Computed values

Within RPBE-D3//r2SCAN+rVV10, HCl adsorbed on fluorinated anatase TiO2(001), with 4.7 terminal F per nm² (non-dissociative adsorption, θ = 0.78 nm⁻²) (remark: not checked against measurements; the real surface's reconstruction is left out) is found to have an adsorption energy (negative if bound) of -0.14 eV.

Within r2SCAN+rVV10 on rescaled rev-vdW-DF2 geometries, O_Ru in the outermost atomic layer of Ru(0001) (structural relaxation displaces oxygen from the site) (remark: the same calculation in rev-vdW-DF2 missed its lab check on pure metals) is found to have a substitution energy (O taken from gaseous H2O minus H2, Ru returned to solid Ru) of 1.02 eV and a segregation energy (from the like site 4.2 Å deep, negative if this site is favored) of -2.83 eV.

Within rev-vdW-DF2, Al[N(CH$_3$)$_2$]3 adsorbate on Al$_3$Sc(111) with mixed Al/Sc termination is found to have a shortest bond from adsorbate Al to surface Al of 2.73 Å, a shortest bond from adsorbate Al to surface Sc of 2.98 Å, a shortest bond from adsorbate N to surface Sc of 2.36 Å, a shortest bond from adsorbate N to surface Al of 2.07 Å, a longest Al-N bond length within the adsorbate of 1.96 Å and a longest C-N bond length within the adsorbate of 1.48 Å.

An In atom (bonded to 6 O at 2.13 to 2.30 Å) in amorphous oxide with a metal composition of In:Ga:Zn = 4:1:1 (pristine, quenched model 2) was studied in HSE06 on r2SCAN geometries (remark: such values missed their lab check, which had only other elements; a learned potential made the glass), where its quadrupole coupling C_Q of ¹¹⁵In equals 168 MHz.